{"compound": "Co3PdZr2Si4", "space_group": "C222", "method": "TPSS", "remark": "doubtful: it includes the strain energy of another functional's geometry", "energy of mixing ΔE_mix (reference states: Co2ZrSi2 and Pd2ZrSi2, both in space group I4/mmm) [meV atom⁻¹]": 30.03}